Computed values

We ran r2SCAN meta-GGA on an added Ir atom in a-Hf2Si2O5N2 (q = +1, ensemble mean over amorphous models, lowest-energy site in each) (remark: a learned potential made the glass) and found that its Bader charge of Ir is 0.43 e and its net spin moment is 0.0 μB.
We ran r2SCAN on r2SCAN+rVV10 geometries on a surface Ir atom (bonded to 9 Ir, and to N of the adsorbate; 0.1 Å above the adsorbate-free surface's top heavy atom; one of 2 alike) beside intact adsorbed Al(NMe2)3 on bare Ir(111) slab (at a coverage of 0.98/nm²) and found that its Bader charge of Ir (ground state) is 0.06 e and its Bader charge of Ir (with the core hole, counting its charge) is -0.09 e.
We ran r2SCAN meta-GGA on an added Ir atom in a-WO3 (q = +3, ensemble mean over amorphous models, lowest-energy site in each) (remark: a learned potential made the glass) and found that its Bader charge of Ir is 1.68 e and its net spin moment is 1 μB.
When an added Ir atom in a-Al2SiO5 (charge state 0, averaged over cells) is calculated with r2SCAN meta-GGA (remark: a learned potential made the glass), the Bader charge of Ir (at the transition state of migration) is -0.20 e, the net spin moment (at the transition state of migration) is 1 μB, the distance from Ir to its nearest atom (at the transition state of migration) is 2.03 Å and the strain energy of the glass (at the transition state of migration) is 3.29 eV.
We ran r2SCAN meta-GGA on a single Ir interstitial in H-free a-SiOC containing 9% C (q = 0, ensemble mean over amorphous models, lowest-energy site in each) (remark: the glass is a bond-switching model) and found that its Bader charge of Ir is -0.60 e and its net spin moment is 1 μB.
We ran r2SCAN meta-GGA on an interstitial iridium atom in TiN (titanium mononitride) (Fm-3m) and found that its Bader charge of Ir is 0.00 e, its magnetic moment of Ir is 0 μB, its relaxation volume is 26.6 Å³, its shortest Ir-N distance is 1.95 Å and its shortest Ir-Ti distance is 2.14 Å.
When Ir on Si's site in TiSi2 (Fddd) is calculated with r2SCAN meta-GGA, the Bader charge of Ir is -1.49 e, the magnetic moment of Ir is 0 μB, the relaxation volume is 3.9 Å³, the shortest Ir-Si distance is 2.52 Å and the shortest Ir-Ti distance is 2.59 Å.
We ran r2SCAN meta-GGA on interstitial Ir in Ti2CN (I41/amd) (an ordered alloy) and found that its Bader charge of Ir is -0.10 e, its magnetic moment of Ir is 0 μB, its relaxation volume is 27.0 Å³, its shortest Ir-N distance is 1.94 Å, its shortest Ir-C distance is 1.94 Å and its shortest Ir-Ti distance is 2.11 Å.
When an added Ir atom in a-CaMgSi2O6 (q = +2, ensemble mean over amorphous models, lowest-energy site in each) is calculated with r2SCAN meta-GGA (remark: a learned potential made the glass), the Bader charge of Ir is 0.93 e and the net spin moment is 1 μB.
When a single additional Ir atom in RuSi (ruthenium monosilicide) (Pm-3m) (having replaced one Ru by kick-out, that Ru pushed off its site) is calculated with r2SCAN meta-GGA, the Bader charge of Ir is -1.50 e, the magnetic moment of Ir is 0 μB, the relaxation volume is 29.1 Å³, the shortest Ir-Si distance is 2.39 Å and the shortest Ir-Ru distance is 2.53 Å.
We ran r2SCAN meta-GGA on an added Ir atom in a-GeO2 (charge state +1, averaged over cells) (remark: a learned potential made the glass) and found that its Bader charge of Ir (at the start of migration) is 0.83 e, its net spin moment (at the start of migration) is 0.0 μB, its distance from Ir to its nearest atom (at the start of migration) is 2.00 Å and its strain energy of the glass (at the start of migration) is 5.09 eV.
When one extra Ir atom in organosilicate glass (SiCOH) with a 1:1 methyl:Si ratio (charge state +1, averaged over cells) is calculated with r2SCAN meta-GGA (remark: the glass is a bond-switching model; a saddle is unconfirmed), the Bader charge of Ir (at the transition state of migration) is 0.45 e, the net spin moment (at the transition state of migration) is 0.0 μB, the distance from Ir to its nearest atom (at the transition state of migration) is 1.67 Å and the strain energy of the glass (at the transition state of migration) is 8.14 eV.